DFT results

Task: estimate the N12 result for Cu2InGaTe4 [No. 121].
Answer: lowest zone-centre optic mode frequency (negative when imaginary) 50.74 cm^-1

Q: What does LDA give for RbNaPtH2 [R3m]?
A: The conduction-band effective mass is 0.52 mₑ.